Task: estimate the a hydrogen-like model (on r2SCAN+rVV10's band mass) result for interstitial Cu in Zn4Te3Se (P-43m) (remark: a hydrogen-like estimate).
Answer: E$_C$ − E$_D$ 0.02 eV and min(E$_T$ − E$_V$, E$_C$ − E$_T$) for the deepest defect level 0.02 eV